Simulation summary

PBEsol on HSE06 geometries predicts that a pair made of a H interstitial defect and a La substitutional on Zr (H<sub>i</sub>–La<sub>Zr</sub>) in ZrSiO<sub>4</sub> (I4<sub>1</sub>/amd, no. 141) (charge +1, spin 1/2, about C1 symmetry, nucleus: H with 1 O at 0.99 Å, part of the defect, 5.44 Å from the atom with the most spin) (remark: this charge is never the stable one) has a ¹H isotropic hyperfine coupling constant of 0.09 MHz, a ¹H dipolar hyperfine coupling T (A∥ = a<sub>iso</sub> + 2T) of 0.35 MHz and a local spin population from Voronoi analysis of 0.000 electrons.

r2SCAN on HSE06 geometries predicts that a pair made of a H interstitial defect and a N substitutional on O (H<sub>i</sub>–N<sub>O</sub>) in HfO<sub>2</sub> (Pca2<sub>1</sub>, no. 29) (charge +1, spin 1/2, on the O site with 3 Hf at a mean 2.10 Å, about C1 symmetry, nucleus: H with 1 N at 1.02 Å and 1 Hf at 2.56 Å, part of the defect, 1.02 Å from the atom with the most spin) (remark: this charge is never the stable one; the electron may be partly the host's own) has a ¹H isotropic hyperfine coupling constant of -32.0 MHz, a ¹H dipolar hyperfine coupling T (A∥ = a<sub>iso</sub> + 2T) of 22.5 MHz and a local spin population from Voronoi analysis of 0.029 electrons.

HSE06 predicts that a pair made of a H interstitial defect and a Zn substitutional on Al (H<sub>i</sub>–Zn<sub>Al</sub>) in alpha-Al<sub>2</sub>O<sub>3</sub> (R-3c, no. 167) (charge +1, spin 1/2, about C1 symmetry, nucleus: H with 1 O at 0.99 Å, part of the defect, 2.52 Å from the atom with the most spin) has a ¹H isotropic hyperfine coupling constant of 0.44 MHz, a ¹H dipolar hyperfine coupling T (A∥ = a<sub>iso</sub> + 2T) of 3.31 MHz and a local spin population from Voronoi analysis of -0.001 electrons.